Computed values

Compound; Space group; System; Functional; Result
La2Fe2GaGe3; P1; double counting: fixed, bands: r2scan, kelvin: 600; r2SCAN+DMFT at 600 K with a fixed double counting; magnetic-ion character at the poorer band edge in DMFT, set to 0 if gapless or if a wide band determines the gap 0.00 %
Al2WN4; P4122, tetragonal; -; DFT (r2SCAN); volume 10.3 Å3/atom
Zr2TiN2; C2/m, monoclinic; -; isotropic Eliashberg theory in r2SCAN; isotropic Eliashberg T_c (r2SCAN) 0.1 K
SrY3Cu4O8; R-3m, rhombohedral; (10-11) surface plane; DFT (r2SCAN); E_surf 0.68 J m⁻²
KFeSeS; Cc; -; r2SCAN+rVV10; "largest local moment 3.23 μ_B; J_s 0.00 T"
Sr2NiRhO6; I4/m, tetragonal; -; r2SCAN+U; bulk modulus 148 GPa
Mn2CoSi; P4/nmm; (001) surface; DFT (r2SCAN); E_surf 1.71 J m⁻²
VCuSi; P4/nmm, tetragonal; -; DFT (r2SCAN); net magnetization 0.00 Bohr magnetons per atom